Calculations on the (100) surface of Zr2N2O (I4/mmm) (12.0 Å film) with hybrid DFT (HSE06) yield an electron affinity (EA) of 2.23 eV.

Calculations on a (100)-oriented surface of PbTe2 (lead telluride) (I4/mcm, #140) (film thickness 13.8 Å) with MS1 yield an electron affinity (EA) of 4.58 eV.

Calculations on a (110)-oriented Pb3SeSn2Te4 surface (I4/mmm, #139) (film thickness 9.5 Å) with r2SCAN+rVV10 yield an electron affinity (EA) of 3.78 eV.

Calculations on a free-standing 2D crystal of SSb2SeTe (C2/m, #12) (1-layer) with TM yield an electron affinity (EA) of 4.58 eV.

Calculations on a (11-20)-oriented ordered Cd0.8Zn0.2S0.8Se0.2 surface (R3m, #160) (film thickness 8.2 Å) with DFT (LDA) yield an electron affinity (EA) of 4.47 eV.

Calculations on a (001)-oriented GeKTe3 surface (P-1, #2) (film thickness 13.0 Å) with hybrid DFT (HSE06) yield an electron affinity (EA) of 3.12 eV.

With hybrid DFT (HSE06), we obtain for a (100) slab of ordered Hg0.5Zn0.5S (slab thickness of about 10 Å, indexed in the ordered cell, S atoms nearest the surface replaced with Te) an electron affinity (EA) of 3.74 eV.

Calculations on a (010)-oriented LiC2HO2 surface (P-1, #2) (film thickness 4.7 Å) with DFT (PBEsol) yield an electron affinity (EA) of 3.42 eV.

Calculations on a (110)-oriented surface of Cs2TlMnCl6 (cesium thallium manganese chloride) (Fm-3m, #225) (film thickness 7.5 Å) with hybrid DFT (HSE06) yield an electron affinity (EA) of 5.37 eV.

Calculations on a (11-20)-oriented BaBrPSr surface (R3m, #160) (film thickness 4.5 Å) with hybrid DFT (HSE06) yield an electron affinity (EA) of 1.71 eV.

With DFT (r2SCAN), we obtain for a (110)-oriented intermetallic La2RhSn4 surface (Amm2, #38) (film thickness 6.5 Å) an electron affinity (EA) of 3.74 eV.

With hybrid DFT (HSE06), we obtain for the (11-20) surface of Y2PtTe (R-3m) (4.1 Å film) an electron affinity (EA) of 3.33 eV.

With DFT (LDA), we obtain for a (11-20)-oriented surface of ZnSe (zinc selenide) (R3m, #160) (film thickness 8.0 Å) an electron affinity (EA) of 3.92 eV. When ZnSe (cubic, F-43m) is measured, the electron affinity is 4.09 eV.

With DFT (LDA), we obtain for a (010)-oriented ordered InAs0.4Sb0.6 surface (Cm, #8) (film thickness 9.0 Å) an electron affinity (EA) of 4.19 eV.

With TM, we obtain for a (001)-oriented surface of Na4SnSe4 (sodium tin selenide) (P-421c, #114) (film thickness 7.3 Å) an electron affinity (EA) of 3.83 eV.

With HSEsol, we obtain for a (010)-oriented surface of LiMgInO3 (lithium magnesium indium oxide) (Imm2, #44) (film thickness 6.4 Å) an electron affinity (EA) of 2.64 eV.

With WC, we obtain for a (100)-oriented surface of CdSn2Te3 (cadmium tin telluride) (I4/mmm, #139) (film thickness 8.8 Å) an electron affinity (EA) of 4.25 eV.

Calculations on a (100)-oriented surface of CaYAgS3 (calcium yttrium silver sulfide) (P21/m, #11) (film thickness 14.6 Å) with DFT (r2SCAN) yield an electron affinity (EA) of 4.34 eV.

Calculations on a (010)-oriented surface of NaHgSe (sodium mercury selenide) (C2/m, #12) (film thickness 5.4 Å) with HSE12 yield an electron affinity (EA) of 2.40 eV.

With HISS, we obtain for the (100) surface of Cs3AuGe4 (Pmmn) (17.8 Å film) an electron affinity (EA) of 1.96 eV.

With optB86b-vdW, we obtain for a (101)-oriented BaFGaSb surface (P4/nmm, #129) (film thickness 8.3 Å) an electron affinity (EA) of 3.61 eV.

Calculations on a (110)-oriented CN2Zn surface (I-42d, #122) (film thickness 15.5 Å) with DFT (r2SCAN) yield an electron affinity (EA) of 2.89 eV.

Calculations on a free-standing 2D crystal of ordered Hf0.25Zr0.75S2 with N12-SX yield an electron affinity (EA) of 4.92 eV.

With hybrid DFT (HSE06), we obtain for a (110)-oriented CsH2N surface (P21/m, #11) (film thickness 9.6 Å) an electron affinity (EA) of 0.82 eV.

Calculations on a free-standing 2D crystal of VSnS4 (vanadium tin sulfide) (P2/c, #13) (1-layer) with HSE06+D3(BJ) (remark: doubtful) yield an electron affinity (EA) of 5.74 eV.

With DFT (LDA), we obtain for the (100) surface of AlSb (P42/mnm) (11.2 Å film) an electron affinity (EA) of 4.90 eV. In the lab, AlSb (F-43m) shows an electron affinity of 3.64 eV.

Calculations on the (100) surface of NaAg2Cl3 (I4/mmm) (5.8 Å film) with AM05 yield an electron affinity (EA) of 3.39 eV.

Calculations on a (010)-oriented Cs2F4H2Si surface (C2/m, #12) (film thickness 11.8 Å) with DFT (PBEsol) yield an electron affinity (EA) of 1.50 eV.

With rev-vdW-DF2, we obtain for the (001) surface of AuAlS2 (C2/c) (8.8 Å film) an electron affinity (EA) of 4.10 eV.

Calculations on a (100) slab of Al2BP3 (with a thickness of about 7 Å, orientation given in the ordered crystal's own axes) with DFT (PBEsol) yield an electron affinity (EA) of 4.77 eV.

With DFT (r2SCAN), we obtain for Cl at the I position (site 2 of 2) in a sheet of Bi2I2SSe (substitution level 1/12) (remark: doubtful) an electron affinity (EA) of 4.46 eV.

Calculations on a (100)-oriented surface of BaZnO2 (barium zinc oxide) (Pnma, #62) (film thickness 11.9 Å) with r2SCAN+SOC yield an electron affinity (EA) of 1.41 eV.